DFT results

Cu2GaAlSe4 (space group Aem2) was studied in HSE06 hybrid DFT, where its calculated band gap equals 0.83 eV. Measurements on CuAl0.5Ga0.5Se2 (alloy) find a band gap of 2.21 eV (single crystal, 10 K, from A exciton series, wavelength-modulated reflectivity).
Within DFT (PBEsol), rhombohedral Ba2Lu4O9Sr (space group R32) (at a pressure of 5 GPa) is found to have a directionally averaged hole effective mass (harmonic mean) of 0.982 m_0.
Within rev-vdW-DF2, trigonal Ga7InS3Se5 (space group P3m1) ((0001)-plane biaxial strain: -4.5%, cell clamped out of plane) is found to have a calculated minimum direct energy gap of 1.582 eV.
Within MACE-MPA-0+D3(BJ) (machine-learned potential), rhombohedral Mg4O7Zn3 (space group R-3m) (ordering with R-3m symmetry, 14% of pairs unlike) is found to have an average volume per atom of 9.6 Å^3/atom.
Within HSE06 hybrid DFT, rhombohedral CuF6K (space group R-3) (remark: doubtful: two programs disagree under PBEsol) is found to have a lattice constant a of 7.579 angstrom and a ⟨d⟩ from the K site to its 12 NNs of 2.953 angstrom.
Within rev-vdW-DF2, trigonal S3SeSn4Te4 (space group P3m1) is found to have an average volume per atom of 26.9 Å^3/atom.
tetragonal caesium uranate (space group I4/mmm) ((001) in-plane biaxial strain of +2.25%) was studied in DFT (PBEsol), where its average volume per atom equals 20.8 Å^3/atom.
orthorhombic Co4MoRh2W (space group Amm2) was studied in MACE-MPA-0 (machine-learned potential) (remark: without LO-TO splitting), where its maximum zone-center phonon frequency (no LO-TO splitting) equals 263 cm-1.